DFT results

compound  space group  method  remark  ΔE relative to Cm [meV atom⁻¹]
WN  Pnma, No. 62  MS-PBEl  doubtful: it includes the strain energy of another functional's geometry  176.3